DFT results

rev-vdW-DF2//r2SCAN+rVV10 run on initially bare tetragonal SrTiO3(001), TiO2-ended, after replacing 5.0 O per nm² by 2 F each, removal of one surface atom as TiF4(g), 1.21 nm² cell (remark: not checked against measurements; a rebuilt layer, which a real surface needn't reach; an upper bound; the slab may be too thin) finished: lowest removal energy found among the sites, with any ligands supplied by the surface = 5.58 eV
r2SCAN+rVV10 run on initially clean Au(100) after adsorption of 17.8 Cl atoms per nm², removal of one surface atom as AuCl3(g), 1.34 nm² supercell (remark: not checked against measurements; a lower structure may exist; a rebuilt layer, which a real surface needn't reach; an upper bound) finished: lowest removal energy found among the sites, with any ligands supplied by the surface = 2.58 eV
r2SCAN+rVV10 run on 4H-SiC(11-20), originally bare, with an adsorbed HBr density of 7.5 nm⁻², removal of one surface atom as CBr4(g), 1.07 nm² supercell (remark: not checked against measurements; an upper bound) finished: lowest removal energy found among the sites, with any ligands supplied by the surface = 11.23 eV
r2SCAN+rVV10 run on initially bare Nb(110), after adsorbing 9.8 Br per nm², removal of one surface atom as NbBr5(g), 0.92 nm² cell (remark: not checked against measurements; an upper bound) finished: lowest removal energy found among the sites, with any ligands supplied by the surface = 6.98 eV
r2SCAN+rVV10 run on surface formed by adsorbing 10.6 N per nm² on clean NiSi(010) (Miller indices in the Pnma cell whose shortest axis is b), removal of one surface atom as Ni(g), 1.13 nm² supercell (remark: not checked against measurements; a rebuilt layer, which a real surface needn't reach; an upper bound; the starting surface has a lower form) finished: lowest removal energy found among the sites, with any ligands supplied by the surface = 5.28 eV
RPBE//r2SCAN+rVV10 run on originally adsorbate-free Si(111) in the (2×2) adatom/rest-atom reconstruction, with 15.6 F nm⁻² added by adsorption, removal of one surface atom as SiF3(g), 1.53 nm² supercell (remark: not checked against measurements; a rebuilt layer, which a real surface needn't reach; an upper bound) finished: lowest removal energy found among the sites, with any ligands supplied by the surface = 2.19 eV
r2SCAN+rVV10 run on initially bare monoclinic WO3(001), after replacing 0.9 O per nm² by 2 F each, removal of one surface atom as WO2F2(g), 1.08 nm² cell (remark: not checked against measurements; an upper bound) finished: lowest removal energy found among the sites, with any ligands supplied by the surface = 4.69 eV
RPBE//r2SCAN+rVV10 run on GaN(0001), with OH on three in four of the top Ga atoms and H2O on the rest, after replacing 8.6 OH per nm² by Cl, removal of one surface atom as GaCl3(g), 1.05 nm² cell (remark: not checked against measurements; a rebuilt layer, which a real surface needn't reach; an upper bound; the polar slab has an unscreened field; the starting surface has a lower form) finished: lowest removal energy found among the sites, with any ligands supplied by the surface = 1.56 eV
HSE06//r2SCAN+rVV10 run on Ge(111), with one H on each top Ge atom, after adsorbing 1.6 H per nm², removal of one surface atom as GeH4(g), 1.25 nm² cell (remark: not checked against measurements; a rebuilt layer, which a real surface needn't reach; an upper bound) finished: lowest removal energy found among the sites, with any ligands supplied by the surface = 2.64 eV
RPBE//r2SCAN+rVV10 run on initially unpassivated ZrN(100) with oxygen adsorbed to an areal density of 9.5 atoms/nm², removal of one surface atom as Zr(g), 0.84 nm² supercell (remark: not checked against measurements; a rebuilt layer, which a real surface needn't reach; an upper bound; the slab may be too thin) finished: lowest removal energy found among the sites, with any ligands supplied by the surface = 9.39 eV
rev-vdW-DF2//r2SCAN+rVV10 run on OH-covered m-ZrO₂(001) with 7.5 nm⁻² bridge-bonded OH, after one-for-one Cl-for-OH exchange of 5.6 OH nm⁻², removal of one surface atom as ZrCl4(g), 1.07 nm² supercell (remark: not checked against measurements; an upper bound) finished: lowest removal energy found among the sites, with any ligands supplied by the surface = 3.24 eV
HSE06//r2SCAN+rVV10 run on diamond(111), with one H on each top C atom, after replacing 4.6 H per nm² by Cl, removal of one surface atom as CCl4(g), 0.88 nm² supercell (remark: not checked against measurements; an upper bound) finished: lowest removal energy found among the sites, with any ligands supplied by the surface = 11.29 eV
HSE06//r2SCAN+rVV10 run on initially bare a-HfO₂ with 15.1 HCl adsorbed per nm², removal of one surface atom as H2O(g), 1.20 nm² supercell (remark: not checked against measurements; a rebuilt layer, which a real surface needn't reach; an upper bound; one patch of a glass that a learned potential made) finished: lowest removal energy found among the sites, with any ligands supplied by the surface = 1.24 eV
RPBE//r2SCAN+rVV10 run on initially clean Al(100) after adsorption of 12.6 I atoms per nm², removal of one surface atom as AlI(g), 1.27 nm² supercell (remark: not checked against measurements; a lower structure may exist; a rebuilt layer, which a real surface needn't reach; an upper bound; its electronic state is in doubt; may include the layer's own relaxation) finished: lowest removal energy found among the sites, with any ligands supplied by the surface = -0.56 eV
r2SCAN+rVV10 run on hydroxylated α-Al2O3(1-102), with 4.1 terminal OH and 4.1 bridging OH per nm², after adsorbing 3.3 HCl per nm², removal of one surface atom as AlCl3(g), 1.22 nm² supercell (remark: not checked against measurements; an upper bound; the starting surface has a lower form) finished: lowest removal energy found among the sites, with any ligands supplied by the surface = 6.05 eV
RPBE//r2SCAN+rVV10 run on initially clean W(110) after adsorption of 14.2 S atoms per nm², removal of one surface atom as WS3(g), 0.85 nm² supercell (remark: not checked against measurements; a rebuilt layer, which a real surface needn't reach; an upper bound) finished: lowest removal energy found among the sites, with any ligands supplied by the surface = 1.09 eV
rev-vdW-DF2//r2SCAN+rVV10 run on initially clean Ru(10-10) after adsorption of 4.4 I atoms per nm², removal of one surface atom as RuI4(g), 0.92 nm² supercell (remark: not checked against measurements; an upper bound; r2SCAN+rVV10's magnetism here may be an artefact) finished: lowest removal energy found among the sites, with any ligands supplied by the surface = 11.60 eV
r2SCAN+rVV10 run on reconstructed clean C54-TiSi₂(001) after adsorption of 7.7 N per nm², removal of one surface atom as Ti(g), 1.57 nm² supercell (remark: not checked against measurements; a rebuilt layer, which a real surface needn't reach; an upper bound) finished: lowest removal energy found among the sites, with any ligands supplied by the surface = 6.55 eV
RPBE//r2SCAN+rVV10 run on initially bare Ir(100), after adsorbing 3.4 I per nm², removal of one surface atom as IrI3(g), 1.18 nm² cell (remark: not checked against measurements; an upper bound) finished: lowest removal energy found among the sites, with any ligands supplied by the surface = 6.84 eV
r2SCAN+rVV10 run on O-modified H:Si₀.₅Ge₀.₅(100)-(2×1) (6.5 O adsorbed per nm², initially one H per dimer atom), removal of one surface atom as SiO(g), 1.23 nm² supercell (remark: not checked against measurements; a rebuilt layer, which a real surface needn't reach; an upper bound; one random arrangement of the alloy) finished: lowest removal energy found among the sites, with any ligands supplied by the surface = 5.34 eV